Q: What does r²SCAN give for hexagonal NiHfP in P-6m2, hexagonal?
A: The nearest neighbours (Ni–P) is 2.15 Å and the nearest neighbours (Hf–Ni) is 2.80 Å.

Task: estimate the r²SCAN result for orthorhombic ZnNi2GdCa in Imm2, orthorhombic.
Answer: nearest neighbours (Ni–Zn) 2.49 Å, nearest neighbours (Ca–Ni) 2.88 Å and nearest neighbours (Gd–Ni) 2.93 Å

Task: estimate the r²SCAN result for tetragonal ZnPt9Mg2 in P4/mmm, tetragonal.
Answer: nearest neighbours (Pt–Pt) 2.75 Å, nearest neighbours (Pt–Zn) 2.75 Å and nearest neighbours (Mg–Pt) 2.77 Å

Q: What does r²SCAN give for FrCu2F6 in I41/amd?
A: The nearest neighbours (Cu–F) is 1.92 Å and the nearest neighbours (Fr–F) is 3.15 Å.

Task: estimate the r²SCAN result for monoclinic ordered Cu2Ga0.5Al0.5 in C2/m, monoclinic.
Answer: nearest neighbours (Cu–Cu) 2.54 Å, nearest neighbours (Cu–Al) 2.55 Å and nearest neighbours (Cu–Ga) 2.56 Å

Task: estimate the r²SCAN result for hexagonal In3Cu2Y3 in P-62m, hexagonal.
Answer: nearest neighbours (Cu–In) 2.90 Å and nearest neighbours (Y–Cu) 2.95 Å

Q: What does r²SCAN give for orthorhombic Pt3IrCo2 in Cmmm, orthorhombic?
A: The nearest neighbours (Co–Pt) is 2.64 Å, the nearest neighbours (Ir–Ir) is 2.69 Å and the nearest neighbours (Co–Ir) is 2.70 Å.

Q: What does r2SCAN+rVV10 give for rhombohedral HfBiTe in R-3m, rhombohedral?
A: The nearest neighbours (Hf–Te) is 2.83 Å and the nearest neighbours (Bi–Hf) is 3.07 Å.

Task: estimate the r²SCAN result for monoclinic Ag2CuCa8 in Cm, monoclinic.
Answer: nearest neighbours (Ca–Ag) 3.01 Å and nearest neighbours (Ca–Cu) 3.06 Å

Q: What does r2SCAN+rVV10 give for tetragonal Ac4SiS3 in I4/mmm, tetragonal?
A: The nearest neighbours (Ac–Si) is 3.09 Å and the nearest neighbours (Ac–S) is 3.10 Å.

Task: estimate the r²SCAN result for monoclinic BiY2O5 in P21/c, monoclinic.
Answer: nearest neighbours (Bi–O) 2.08 Å and nearest neighbours (Y–O) 2.17 Å

Q: What does r2SCAN+rVV10 give for monoclinic UCuBr6 in C2, monoclinic?
A: The nearest neighbours (Cu–Br) is 2.43 Å and the nearest neighbours (U–Br) is 2.65 Å.

Q: What does r2SCAN+rVV10 give for monoclinic NaRbCsCl3 in P21/m, monoclinic?
A: The nearest neighbours (Na–Cl) is 2.71 Å, the nearest neighbours (Rb–Cl) is 3.24 Å and the nearest neighbours (Cs–Cl) is 3.44 Å.

Task: estimate the r²SCAN result for tetragonal Al2Cu2PdFeHf2 in P-4m2, tetragonal.
Answer: nearest neighbours (Cu–Al) 2.65 Å, nearest neighbours (Fe–Al) 2.65 Å, nearest neighbours (Hf–Cu) 2.67 Å, nearest neighbours (Hf–Fe) 2.67 Å and nearest neighbours (Hf–Pd) 2.71 Å

Task: estimate the r2SCAN+rVV10 result for cubic RbFr2AsI6 in Fm-3m, cubic.
Answer: nearest neighbours (As–I) 2.85 Å, nearest neighbours (Rb–I) 3.37 Å and nearest neighbours (Fr–I) 4.40 Å

Task: estimate the r2SCAN+rVV10 result for RbYBe2Br8 in R-3.
Answer: nearest neighbours (Be–Br) 2.09 Å, nearest neighbours (Y–Br) 2.80 Å and nearest neighbours (Rb–Br) 3.76 Å

Task: estimate the r²SCAN result for LiAg5Cl6 in C2/m.
Answer: nearest neighbours (Li–Cl) 2.62 Å and nearest neighbours (Ag–Cl) 2.73 Å

Q: What does r²SCAN give for orthorhombic Ga2Co3Ge in Cmmm, orthorhombic?
A: The nearest neighbours (Co–Ge) is 2.42 Å and the nearest neighbours (Co–Ga) is 2.48 Å.

Q: What does r2SCAN+U+rVV10 give for Cs2LiFeBr6 in Fm-3m?
A: The nearest neighbours (Fe–Br) is 2.56 Å, the nearest neighbours (Li–Br) is 2.75 Å and the nearest neighbours (Cs–Br) is 3.76 Å.

Q: What does r²SCAN give for cubic InZnRhZr in F-43m, cubic?
A: The nearest neighbours (Rh–In) is 2.82 Å, the nearest neighbours (Zr–Rh) is 2.82 Å and the nearest neighbours (Zr–Zn) is 2.82 Å.

Task: estimate the r²SCAN result for tetragonal GaRh2Mg in P4/mmm, tetragonal.
Answer: nearest neighbours (Mg–Rh) 2.62 Å and nearest neighbours (Rh–Ga) 2.62 Å

Q: What does r2SCAN+rVV10 give for monoclinic C14H20Cl2N2Na2O7S2 in C2, monoclinic?
A: The nearest neighbours (O–H) is 0.97 Å, the nearest neighbours (C–H) is 1.08 Å, the nearest neighbours (C–C) is 1.39 Å, the nearest neighbours (O–S) is 1.45 Å, the nearest neighbours (N–S) is 1.60 Å and the nearest neighbours (N–Cl) is 1.76 Å.

Task: estimate the r²SCAN result for rhombohedral PtNi8La2Ca in R-3m, rhombohedral.
Answer: nearest neighbours (Ni–Ni) 2.39 Å, nearest neighbours (Ni–Pt) 2.71 Å, nearest neighbours (Ca–Ni) 2.90 Å and nearest neighbours (La–Ni) 2.90 Å

Task: estimate the r²SCAN result for BaMg4GeSi2 in P4/mmm.
Answer: nearest neighbours (Si–Si) 2.45 Å, nearest neighbours (Mg–Si) 2.75 Å, nearest neighbours (Mg–Ge) 2.80 Å and nearest neighbours (Ba–Si) 3.49 Å